Computed values

[BLYP] BaSrAgBi (F-43m): cell volume per atom = 37.5 Å³/atom
[MACE-MPA-0 (machine-learned potential)] ZrTiNbN3 (P3m1): cell volume per atom = 10.9 Å³/atom